Zr₀.₅₉Nb₀.₁₁Te₀.₃O₂.₀₅ glass by r2SCAN with HSE06's shift (remark: a learned potential made the glass) => calculated optical gap E_opt from Tauc extrapolation 4.130 eV, optical constant n at 633 nm 2.109